[r²SCAN with HSE06 band edges] KBi4F13 [I-4], Ba_{K} defect: number of unpaired electrons in the +1 charge state = 0.00, number of unpaired electrons in the 0 charge state = 1, number of unpaired electrons in the -1 charge state = 0.00
[r²SCAN with HSE06 band edges] Zn3P2S8 [P-4n2], As_{S} defect, site 8i at 0.02 0.75 0.86: number of unpaired electrons in the +2 charge state = 1, number of unpaired electrons in the +1 charge state = 0.00, number of unpaired electrons in the 0 charge state = 1, number of unpaired electrons in the -1 charge state = 0.00
[r²SCAN with HSE06 band edges] sphalerite (zinc sulphide), N_{S} defect (remark: further charges may be stable): number of unpaired electrons in the 0 charge state = 1, number of unpaired electrons in the -1 charge state = 0.00
[r²SCAN+rVV10 with HSE06 band edges] Sn2TeSe6 [C2/m], Fe_{Sn} defect (remark: further charges may be stable): number of unpaired electrons in the 0 charge state = 2, number of unpaired electrons in the -1 charge state = 1
[r²SCAN+rVV10 with HSE06 band edges] ordered Mg0.5Zn0.5Te [P-4m2], Zn_{Te} defect: number of unpaired electrons in the +2 charge state = 0.00, number of unpaired electrons in the +1 charge state = 1, number of unpaired electrons in the 0 charge state = 0.00, number of unpaired electrons in the -1 charge state = 1, number of unpaired electrons in the -2 charge state = 0.00
[r²SCAN+rVV10 with HSE06 band edges] PdGeS3 [C2/m], Cr_{Pd} defect (remark: further charges may be stable): number of unpaired electrons in the +1 charge state = 3, number of unpaired electrons in the 0 charge state = 4
[r²SCAN with HSE06 band edges] luzonite-type InGa3P4 [P-43m], interstitial P: number of unpaired electrons in the +3 charge state = 0.00, number of unpaired electrons in the +1 charge state = 0.00, number of unpaired electrons in the 0 charge state = 1, number of unpaired electrons in the -1 charge state = 0.00
[r²SCAN with HSE06 band edges] calcium scandate (CaSc2O4) [Cmcm], N_{O} defect, site 4a at 0 0 0 (remark: further charges may be stable): number of unpaired electrons in the 0 charge state = 1, number of unpaired electrons in the -1 charge state = 0.00